Within r²SCAN and r²SCAN+rVV10, CH5FO4PSc in P2_12_12_1, No. 19 is found to have a static dielectric constant of 6.

Holes in ZnCaF4 in I4_1/a, No. 88 was studied in r²SCAN+SOC (remark: The holes are so heavy that they may hop rather than move in bands, which the calculation assumes), where its Seebeck coefficient at 900 K (doping 1e+18 per cm³) equals 903 μV/K, its Seebeck coefficient at 900 K (doping 1e+19 per cm³) equals 705 μV/K, its Seebeck coefficient at 900 K (doping 1e+20 per cm³) equals 506 μV/K and its Seebeck coefficient at 900 K (doping 1e+21 per cm³) equals 307 μV/K.

MnGaAlSe4 in I-4 was studied in r²SCAN+rVV10 and HSE06 (remark: signs depend on the cell's orientation), where its piezoelectric strain coefficient (d14) equals 2.4 pC/N, its piezoelectric strain coefficient (d15) equals -0.3 pC/N, its piezoelectric strain coefficient (d31) equals -1.1 pC/N and its piezoelectric strain coefficient (d36) equals 5.7 pC/N.

Within r²SCAN+U, FeMg14SrO16 in Pmmm, No. 47 is found to have a highest phonon frequency of 798 cm-1, a highest longitudinal phonon frequency at gamma of 745 cm-1, a mean phonon frequency of 361 cm-1, a Debye temperature of the mean phonon frequency of 692 K, a widest phonon gap of 9 cm-1 and a zero point energy of 67.1 meV/atom.

CaCuIn2 in Cmcm was studied in r2SCAN meta-GGA, where its highest mode slope equals 6.5 cm-1/GPa, its highest mode Gruneisen parameter equals 2.00, its least Gruneisen parameter of modes from 50 cm-1 equals 1.2 and its bulk modulus equals 57 GPa.

TiPN3 in Amm2, No. 38 was studied in r2SCAN meta-GGA, where its vibrational free energy (50 K) equals 97 meV/atom, its vibrational free energy (100 K) equals 97 meV/atom, its vibrational free energy (200 K) equals 92 meV/atom, its vibrational free energy (298 K) equals 82 meV/atom, its vibrational free energy (600 K) equals 21 meV/atom and its vibrational free energy (1000 K) equals -111 meV/atom.

Within r²SCAN+U, CrFeMgO4 in Imma, No. 74 (T/K = 300) is found to have a lattice thermal conductivity (a) of 31 W/(m K), a lattice thermal conductivity (b) of 34 W/(m K) and a lattice thermal conductivity (c) of 32 W/(m K).

Within r2SCAN meta-GGA, zinc-blende BeS in F-43m (at 300 K) is found to have a frequency below which heat is carried (50%) of 153 cm-1 and a frequency below which heat is carried (90%) of 262 cm-1.